Simulation summary

optB88-vdW predicts that the point defect In_Ga in tetragonal intermetallic MgPt5Ga [P4/mmm, no. 123] (1/4 substitution) (remark: doubtful: it includes the strain energy of another functional's geometry) has a substitution energy E_sub of 0.87 eV.
SOGGA predicts that cubic Laves phase TiCr2 has an electronic density of states near the Fermi level (within about 0.4 eV) of 0.646 states/eV per atom.
PBEsol predicts that monoclinic SnGe4STe2Se2 [Pm, no. 6] has an enthalpy of mixing ΔH_mix from the R3m end members SnGe4SSe4 and SnGe4STe4 of 16.62 meV/atom.
HSE06 predicts that cubic intermetallic TiRhCu4 [F-43m, no. 216] has an electronic density of states near the Fermi level (within about 0.4 eV) of 0.522 states/eV per atom.
LDA gives the (010) surface of Ti5C4O [Immm] (8.5 Å film) an electronic density of states near the Fermi level (within about 0.2 eV) of 0.216 states/eV per atom.
r²SCAN gives the point defect Zr_La in rhombohedral LaCoH6 (lanthanum cobalt hydride) [R-3m, no. 166] (1/4 substitution) (remark: doubtful) a net magnetic moment of the simulation cell (spin only) of 0.333 Bohr magnetons and a maximum spin magnetic moment on a single atom of 0.105 Bohr magnetons.
PBEsol predicts that a neutral N vacancy (next to 4 W) in TiWN2 [P3m1] (32-atom cell) (remark: doubtful: the cell isn't fully relaxed) has an electronic density of states near the Fermi level (within about 0.4 eV) of 0.514 states/eV per atom.
PBEsol predicts that rhombohedral CaC6 has a formation energy per atom of -0.11 eV/atom.